DFT results

When SnO2 [P3221] is calculated with DFT-PBEsol (remark: doubtful: it includes the strain energy of another functional's geometry), the relative energy (rutile phase = 0) is 393.6 meV per atom.

We ran rigid-ion Morse (force field) on rutile GeO2 [P42/mnm] (started as Pnnm) and found that its relative energy (rutile phase = 0) is 0.000 meV per atom.